DFT results

crystal, symmetry, case, theory, cubic anharmonicity of the forces at classical thermal amplitudes as a percentage of the harmonic term, 4ph percentage of the scattering rate of heat-carrying modes, 100 × κC/(κP + κC)
CaSn4Te5, Immm, at 300 K, r2SCAN+rVV10, 26, 28, 27